Calculated properties

non-attaching electron-impact ion-pair formation LaCl3(thf) → LaCl3⁻ + THF⁺ in the gas phase, thf: tetrahydrofuran | B2GP-PLYP-D3(BJ)//ωB97X-D3(BJ) (remark: not checked against measurements) | thermodynamic threshold energy at 0 K 9.35 eV
amorphous In-Ga oxide (In:Ga = 3:1), Ga atom (bonded to 4 O at 1.82 to 1.92 Å), defect-free, quenched sample 5 | HSE06 on r²SCAN geometries (remark: such values missed their lab check; a learned potential made the glass) | quadrupole interaction constant C_Q of the ⁷¹Ga nucleus 22.4 MHz
alpha-alumina in R-3c, Zr-Mg pair (Zr_{Al}–Mg_{Al}), charge -1, spin 1/2, about C1 symmetry, nucleus: O with 3 Al at 1.82 to 1.94 Å and 1 Zr at 2.09 Å, 2.09 Å from the atom with the most spin | DD-PBE0 on HSE06 geometries | isotropic hyperfine parameter a for ¹⁷O 1.05 MHz | anisotropic part b of the ¹⁷O hyperfine interaction (A∥ = a_iso + 2b) -5.12 MHz | C_Q(¹⁷O) -2.72 MHz | local spin population from Voronoi analysis 0.061 electrons
indium-doped tetragonal ZrO2 (space group P42/nmc) with In on 6.25% of its cation sites and compensating vacancies on 1.56% of its O sites, clamped to the polar phase's (001) plane at -2% biaxial strain, in its own lowest orientation, one quasi-random Zr30In2O63 cell | PBEsol (remark: the same calculation in r2SCAN+rVV10 missed its lab check) | ΔE vs. polar Pca21 film 1.0 meV per formula unit
4H-SiC in P63mc, Mg on Si's site next to P on C's site, 4H polytype, charge -1, C3v symmetry, local vibrational mode: the highest of 5, mostly of atoms other than the defect's Mg, 2-fold degenerate | r2SCAN (remark: may lie within the host's longitudinal optical band) | maximum kinetic energy distribution (KED) fraction among the 3 carbon atoms 2.04 Å from the defect's magnesium 0.23 | kinetic energy fraction of the mode localized on the 2nd largest contributor of the 3 C neighbors at 2.04 Å from the defect Mg 0.20 | mode KE fraction on one C at 2.04 Å from defect Mg (3rd highest of 3 values) 0.19
gaseous GeMe3(OH), name: hydroxytrimethylgermane | G0W0@ωB97X-D3(BJ)//ωB97X-D3(BJ) | electron binding energy of occupied level 1, numbered downward from the highest with degenerate levels taken together 10.3 eV | electron binding energy of occupied level 2, numbered downward from the highest with degenerate levels taken together 10.7 eV | electron binding energy of occupied level 3, numbered downward from the highest with degenerate levels taken together 11.9 eV | electron binding energy of occupied level 4, numbered downward from the highest with degenerate levels taken together 12.0 eV | electron binding energy of occupied level 5, numbered downward from the highest with degenerate levels taken together 14.0 eV | electron binding energy of occupied level 6, numbered downward from the highest with degenerate levels taken together 14.3 eV
amorphous Ga-Zn-O with Ga:Zn = 1:1, O atom (bonded to 3 Ga; 3.79 Å from the defect) at an O vacancy (charge 0; the missing O was bonded to 1 Ga and 2 Zn; nearest metals Ga at 1.5 Å, Zn at 1.8 Å, Zn at 2.1 Å, Ga at 2.8 Å and Ga at 3.3 Å) | LAK on r²SCAN geometries (remark: such values missed their lab check; a learned potential made the glass; the sign means little, as η is near 1) | oxygen-17 quadrupolar coupling C_Q -3.76 MHz
BP (F-43m) with C on 1.56% of the B sites (6.7×10²⁰ cm⁻³), periodic array of neutral dopants, at the undoped r2SCAN lattice, no spin-orbit coupling | LAK on r²SCAN geometries (remark: not checked against measurements) | dopant scattering strength for electrons 0.04 eV from the band edge at scattering vector 0.69 Å⁻¹, as rms matrix element times cell volume 71 eV Å³
ordered Mg0.75Cd0.25Te in P-43m, C replacing Cd (C_{Cd}), an ordered alloy | r²SCAN+rVV10 with HSE06 band edges (remark: a further charge may be stable) | highest stable charge q 2 e | minimum stable charge q_min -2 e
a-In-Ga-Zn-O (In:Ga:Zn = 1:3:6) containing an O_i defect, at a site where it rests at charge 0 as a peroxide ion, with O bonded to Zn at 1.92 Å, Zn at 1.95 Å, Zn at 2.24 Å, and O bonded to Zn at 1.98 Å, Zn at 2.10 Å, Fermi level at the conduction band minimum, against ½O2 | r2SCAN (remark: a learned potential made the glass; not checked against measurements, and a related check on crystals missed; a single hole may be bound too weakly; one site in one model; includes a lasting rearrangement of the glass) | formation energy of the defect in the -1 charge state -0.58 eV
reaction SiCl2CH3* → CH3* + SiCl2* on Si/Ti-terminated C54-TiSi2(131) (axes a < b < c) | optB88-vdW//rev-vdW-DF2 (remark: the same calculation in rev-vdW-DF2 missed its lab check) | activation energy from the adsorbed reactant 1.76 eV
tantalum diboride (TaB2) in P6/mmm, Sn replacing B (Sn_{B}) | optB86b-vdW on r²SCAN geometries (remark: not checked against measurements) | defect formation energy of dissolved Sn, chemical potentials fixed by bulk Sn and bulk B 9.06 eV
low-cristobalite SiO2(101) with surface chlorine at an areal density of 4.9 nm⁻², O atom (in O3; bonded to O, and to Si of the surface) of reacted O3 (turned into ClO3 (with Cl from the slab, on Si)), coverage 0.61 per nm² | r²SCAN+rVV10 (remark: other products may be lower) | d(O–O) 1.53 Å | length of the O-Si bond to the substrate 1.66 Å | vertical offset Δz from the highest non-H atom of the pre-adsorption surface -0.8 Å
reaction Ni(iPr-dad)2(g) + 9 HCHO(g) → Ni(s) + 7 CH3CCH(g) + 4 HCN(g) + 9 H2O(g), iPr-dad: 1,4-diisopropyl-1,4-diazabutadiene | optB88-vdW//rev-vdW-DF2 (remark: this method missed its lab check, putting depositions too far uphill) | ΔE_rxn (electronic) 10.00 eV | free energy of reaction, ΔG_r, at 200 °C and a partial pressure of 1 bar for each gas 1.28 eV | free energy of reaction, ΔG_r, at 300 °C and a partial pressure of 1 bar for each gas -0.42 eV | free energy of reaction, ΔG_r, at 400 °C and a partial pressure of 1 bar for each gas -2.11 eV
vapor-phase conversion of SiH(CH3)2(N(CH3)2) to Si(CH3)3(N(CH3)2) through ligand exchange with Al(CH3)3 (coproduct AlH(CH3)2) | ωB97X-D3(BJ) | R_Si–H (reacting bond in reactant 1) 1.49 Å | Mayer bond index for the Si-H bond that reacts in the first reactant 0.94 | Hirshfeld charge of Si in the first reactant 0.39 e | length of the reacting Al–C bond in the second reactant 1.96 Å | Mayer bond order of the second reactant's reacting aluminum–carbon bond 1.05 | Hirshfeld charge at the Al center of the second reactant 0.59 e
reactant complex of the gas-phase protolysis Sc(Me-amd)Cp2 + N2H4 → Sc(NH2NH)Cp2 + HMe-amd, singlet; HMe-amd: N,N'-dimethylacetamidine, Me-amd: N,N'-dimethylacetamidinate | ωB97X-D3(BJ) | entropy change from the isolated reactants at 298 K and 1 bar -184.5 J/(mol K) | q_Hirshfeld (first reactant fragment) -0.18 e
amorphous indium gallium zinc oxide with an atomic ratio of In:Ga:Zn = 10:1:1, O atom (of those within 4 Å) whose 1s level changes most at an O vacancy holding one H (charge -1; with two electrons trapped on metals) | LAK ΔSCF on r²SCAN geometries (remark: not checked against measurements; a learned potential made the glass; without the cell's charged background, about 0.2 eV higher per unit of positive charge; most sites may ionize in a larger cell; some sites aren't minima in HSE06; some sites include a lasting rearrangement of the glass; most sites are probably less stable than at charge +1) | O 1s core-level binding energy shift relative to the O average in the defect-free film, averaged over the 3 sites bonded to 3 In and 1 Zn -0.15 eV | mean O 1s binding energy of the 3 sites bound to 4 In minus that of all O atoms in the defect-free film -0.27 eV
the fourth transition state in the aqueous cleavage of the Si-N bond of Si(NH2)(OH)2-NH2 (a cluster model of silicon nitride) by HF with H3PO4, 3 further explicit waters, etchant at 1 mol/L, its parts already together, associative path; at this point: Si-N breaks | ωB97M-V/SMD//B3LYP-D4 | Wiberg bond index of the Si–N bond to the leaving group 0.07 | charge of the central Si in Knizia's intrinsic atomic orbital scheme 1.97 e | charge of the departing N atom in the intrinsic atomic orbital basis -0.86 e
YAG (YAG) in Ia-3d, Pd interstitial defect (Pd_{i}), with the pure elements as reservoirs | HSE06 (remark: a lower state may be missing; a hybrid suits this metal reservoir poorly; not checked against measurements) | E_f(q = 0, E_F = E_VBM) 5.86 eV
reactant complex of the gas-phase oxygen transfer Ir(C2H4)(acac) + N2O → IrO(C2H4)(acac) + N2, singlet; acac: acetylacetonate | r²SCAN-D4//ωB97X-D3(BJ) (remark: not checked against measurements; strong spin-orbit coupling is left out) | enthalpy relative to the separated reactants at 298 K -159.5 kJ mol⁻¹
amorphous In-Zn-O with In:Zn = 1:3, 11 O atoms (those within 4 Å of the defect) at interstitial H (charge -1; as H on metal; nearest metals Zn at 1.5 Å, Zn at 1.8 Å, Zn at 2.1 Å, Zn at 2.7 Å and Zn at 3.1 Å) | r2SCAN (remark: not checked against measurements; a learned potential made the glass; usually not the lowest form at this charge; without the cell's charged background, about 0.2 eV higher per unit of positive charge) | initial-state ⟨E_B(defect) − E_B(no defect)⟩ for the O 1s level of the same atoms -0.13 eV
transition state for H penetration into the Mo(111) surface, the most weakly bound atom of an adsorbed layer of 15.5 H atoms/nm² (8 per cell), with the others left on the surface, between its most stable site on the surface and that up to 2.15 Å deep | rev-vdW-DF2 | Δz of H from the topmost clean-surface atoms (positive outward) -0.95 Å | distance between H and the closest Mo atom 1.79 Å | distance from H to its nearest H neighbor in the adlayer 2.37 Å | Bader net atomic charge Q(H) -0.47 e
one N2 molecule on free-standing pristine graphene | RPBE-D3(0) on r²SCAN+rVV10 geometries (remark: r2SCAN+rVV10 missed its lab check on the few such cases measured) | E_ads (physisorption, negative = bound) -0.118 eV
cubic gallium phosphide, Hf replacing Ga (Hf_{Ga}), net spin 1 μB at charge 0 and 2 μB at charge -1 | DD-r²SCAN + one-dimensional multiphonon theory with HSE06 coupling (remark: such values missed their lab check badly, and real capture can be far faster) | direct NMP electron capture cross section, 300 K, charge state 0 1.6e-16 cm²
amorphous In-Zn oxide (In:Zn = 1:1), 36 In atoms, defect-free, quenched sample 7 | r2SCAN (remark: not checked against measurements; a learned potential made the glass) | standard deviation of the initial-state In 1s core-level shift across atoms 0.25 eV | min. In 1s ΔE_B (initial state, vs. mean) -0.58 eV | max. initial-state In 1s BE shift (vs. the mean of these In atoms) 0.47 eV
(0001)-oriented β-Si3N4 with 6.0 NH2 and 6.0 NH surface species per nm², band of the bend of NH bonded to two Si (the highest in wavenumber of 3 such; one mode per cell) at the reacting site after the step N-HfCl3* + NH3 → N-HfCl2(NH2)* + HCl (earlier: HfCl4 binds at N-H and loses Cl as HCl), 1.5 nm² cell | rev-vdW-DF2 (remark: not checked against measurements; the product may have lower forms) | absolute IR intensity A per cell (E-field perpendicular to the surface) 0.0 km/mol
decomposition Al(CH3CH(CH2)CH3)3(a) → Al(CH3CH(CH2)CH3)2(a) + CH3CH(CH2)CH3(a) on pre-covered Al/Sc-terminated Al3Sc(111), 6.9 Cl nm⁻², 2.03 nm² cell | r²SCAN+rVV10//rev-vdW-DF2 (remark: the same calculation in rev-vdW-DF2 missed its lab check on clean surfaces' barriers; the layer rearranges into a higher form than its reference, and a lower one may exist) | activation energy from the adsorbed reactant 0.90 eV
solution-phase reaction CH3C(O)OOH + SiF3(SiH(SiH3)2) → CH3COOH + SiF3(OSiH(SiH3)2) (solvent: water), undissociated molecules at 1 mol/L in pure water, no explicit solvent | r²SCAN-D4/SMD//B3LYP-D4 (remark: checked against only a few measurements) | free energy of reaction ΔG_r (T = 25 °C) -496.0 kJ mol⁻¹
cubic Y2O3 in Ia-3, Al on Y's site next to Zr on Y's site, charge 0, spin 1/2, on the Y site with 6 O at a mean 2.28 Å and the Y site with 6 O at a mean 2.28 Å, about C1 symmetry, nucleus: Zr with 6 O at 2.01 to 2.23 Å, part of the defect, 6.01 Å from the atom with the most spin | PBEsol on HSE06 geometries (remark: hardly checked against measurements for such a metal; the isotropic part lacks core polarization) | b(⁹¹Zr) (axial hf coupling, A∥ = a + 2b) -0.03 MHz
2H-molybdenum ditelluride, Ta interstitial defect (Ta_{i}) | r²SCAN+rVV10 (remark: this charge state isn't settled) | tantalum Bader net charge at a total defect charge of +1 1.15 e
one Sn atom on suspended single-layer 1H-WS2 with a vacancy cluster of one W plus its six nearest-neighbour S atoms, where it lands | r²SCAN+rVV10 (remark: this method missed its lab check) | out-of-plane distance from the centre plane of the sheet 0.00 Å
orthorhombic (Pca2_1) HfO2(111) ferroelectric capacitor with Ru(0001) electrodes at zero bias, 6 cation planes thick, hcp Ru strained to fit the film, abrupt single-domain model, polarization counted from cubic fluorite, with 1 O added for each outermost cation at its top interface, polarized toward the top interface | LDA on r²SCAN+rVV10 geometries (remark: not checked against measurements) | top-interface CBO shift from the stoichiometric-interface value 0.63 eV